{"compound": "PuFeAl", "space_group": "P-62m", "method": "r2SCAN", "volume [Å³ per atom]": 18.4}
{"compound": "CaCu2V2O8", "space_group": "P21/c", "method": "r²SCAN+U", "shear modulus [GPa]": 31, "Young's modulus [GPa]": 82}
{"compound": "α″-Fe8N", "method": "r2SCAN", "energy of formation [eV per atom]": -0.06, "experiment": "Fe8N (phase not stated): formation enthalpy -11.286 kJ/mol (298 K)"}
{"compound": "ordered Mg0.5Cd0.5Se", "space_group": "P-4m2", "method": "HSE06", "calculated band gap [eV]": 2.50}
{"compound": "RbAlF4", "space_group": "Pmmn", "method": "r²SCAN, from the elastic constants", "longitudinal sound speed of a polycrystal [km/s]": 5.03, "shear sound speed of a polycrystal [km/s]": 3.02, "Debye temperature from the elastic constants [K]": 410}
{"compound": "Bi2TeS2", "space_group": "R-3m", "method": "AMSET without the carriers' screening of phonons (r²SCAN's bands fitted to HSE06's, with spin-orbit coupling)", "mobility of electrons at 600 K by AMSET [cm²/(V s)]": 106, "peak power factor with electrons at 600 K by AMSET [μW/(cm K²)]": 4.5, "Seebeck coefficient with 10¹⁹ electrons per cm³ at 600 K by AMSET [μV/K]": -181, "peak figure of merit with electrons at 600 K for an assumed lattice": 0.23, "mobility of electrons at 600 K by AMSET along the second-best axis [cm²/(V s)]": 151, "rate at which polar phonons scatter electrons in the pure crystal at 600 K [per ps]": 93.4}
{"compound": "Fe3Pt4Cu", "space_group": "P4/mmm", "method": "r2SCAN", "energy of formation [eV per atom]": -0.31}
{"compound": "cubic In2Ge2O7", "method": "r2SCAN", "net moment [μB per atom]": 0.00}
{"compound": "Nb5Ga", "space_group": "Cmmm", "system": "(010)-oriented surface", "method": "r2SCAN", "surface energy [J/m²]": 1.96}
{"compound": "BaGe7N10", "space_group": "Pc", "method": "r2SCAN", "energy of formation [eV per atom]": -0.29}
{"compound": "La3Zn4Ge4", "space_group": "Immm", "method": "phonons alone in r²SCAN, at 300 K", "mean free path of electrons at 300 K in r2SCAN, with any correction for spin-orbit coupling [nm]": 4.2, "phonon-limited resistivity at 300 K in r2SCAN, with any correction for spin-orbit coupling [μΩ cm]": 74.90}
{"compound": "Hf3N", "space_group": "R-3c", "method": "r²SCAN, from the Fermi surface", "mean plasma frequency [eV]": 2.98}
{"compound": "In7AlP8", "space_group": "F-43m", "method": "Boltzmann equation in r²SCAN+rVV10", "ratio of the best direction's lattice thermal conductivity to the worst's at 300 K by the Boltzmann equation in r2SCAN": 1.00, "lattice thermal conductivity in its worst direction at 300 K by the Boltzmann equation in r2SCAN [W/(m K)]": 35.34, "mean width of the phonons, as a share of their frequency, at 300 K by the Boltzmann equation in r2SCAN [%]": 0.40, "mean lattice thermal conductivity at 300 K by the Boltzmann equation in r2SCAN [W/(m K)]": 35.34, "mean lattice thermal conductivity in r2SCAN with dispersion forces at 300 K in grains of 20 nm [W/(m K)]": 3.23}
{"compound": "Sc3Sb2Se", "space_group": "Immm", "method": "Ziman's formula (on r²SCAN's electron-phonon coupling, with PBEsol's spin-orbit correction)", "rise of the phonon-limited resistivity with temperature at 300 K in r2SCAN, with any correction for spin-orbit coupling [% per K]": 0.367}
{"compound": "CoGe2", "space_group": "Cmce", "method": "r2SCAN", "density [g/cm³]": 8.00, "energy above competing phases [meV/atom]": 60, "cohesive energy [eV/atom]": 4.17, "states at Fermi level [per eV per atom]": 0.33, "experiment": "CoGe2 (face-centered orthorhombic): density 7.5 g/cm³"}
{"compound": "CeV2O5", "space_group": "Pbam", "method": "r2SCAN", "net moment [μB per atom]": 0.50}